DFT results

With ωB97M-V/SMD//B3LYP-D4 with 12 explicit outer waters, we obtain for aqueous [Zn(C2H8N2)2(H2O)2]²⁺ (octahedral, singlet, ligand bound by 4 amine N; ligand, in any protonation state: ethylenediamine) a total outer-water charge (IAO) of 0.26 e. With ωB97M-V/SMD//B3LYP-D4 with 12 explicit outer waters, we obtain for Mn(NH₃)₆³⁺ (aq) (octahedral, quintet) a total outer-water charge (IAO) of 0.31 e. Calculations on aqueous [Cu(CHO2)(H2O)3] (tetrahedral, singlet, ligand bound by 1 carboxyl O; ligand, in any protonation state: formate) with ωB97M-V/SMD//B3LYP-D4 with 12 explicit outer waters yield a total outer-water charge (IAO) of 0.00 e. Calculations on [Ru(C₄H₅NO₄)(H₂O)₃]+ (solvent: water) (octahedral, doublet, ligand bound by 1 amine N and 2 carboxyl O; ligand, in any protonation state: iminodiacetate) with ωB97M-V/SMD//B3LYP-D4 with 12 explicit outer waters yield a total outer-water charge (IAO) of 0.35 e. Calculations on aqueous [TiCl(H2O)5]²⁺ (octahedral, doublet) with ωB97M-V/SMD//B3LYP-D4 with 12 explicit outer waters yield a total outer-water charge (IAO) of 0.75 e. Calculations on [Sc(HO₂)₂(H₂O)₄]+ (solvent: water) (dodecahedral, singlet, ligand bound by 2 O and 2 OH, protonated at coordinated O ×2; ligand, in any protonation state: peroxide) with ωB97M-V/SMD//B3LYP-D4 with 12 explicit outer waters yield a total outer-water charge (IAO) of 0.43 e. With ωB97M-V/SMD//B3LYP-D4 with 12 explicit outer waters, we obtain for aqueous [Zn(C2HO4)(H2O)4]⁺ (octahedral, singlet, ligand bound by 2 carboxyl O, protonated at carboxyl O; ligand, in any protonation state: oxalate) a total outer-water charge (IAO) of 0.44 e. With ωB97M-V/SMD//B3LYP-D4 with 12 explicit outer waters, we obtain for La(HO₂)(H₂O)₇²⁺ (aq) (capped square antiprismatic, singlet, ligand bound by 1 O and 1 OH, protonated at coordinated O; ligand, in any protonation state: peroxide) a total outer-water charge (IAO) of 0.35 e. With ωB97M-V/SMD//B3LYP-D4 with 12 explicit outer waters, we obtain for [Zr(C₂O₄)(OH)₃(H₂O)]- (solvent: water) (octahedral, singlet, ligand bound by 2 carboxyl O; ligand, in any protonation state: oxalate) a total outer-water charge (IAO) of -0.19 e. With ωB97M-V/SMD//B3LYP-D4 with 12 explicit outer waters, we obtain for aqueous [Mg(NO3)(H2O)5]⁺ (octahedral, singlet, ligand bound by 1 O; ligand, in any protonation state: nitrate) a total outer-water charge (IAO) of 0.39 e.